Q: What does ωB97M-V/SMD//B3LYP-D4 with no outer waters give for the aqueous [AgCl(OH)]⁻ ion (linear, S = 0)?
A: The Wiberg bond order from Ag to Cl is 0.34 and the Wiberg bond order from Ag to hydroxide is 0.29.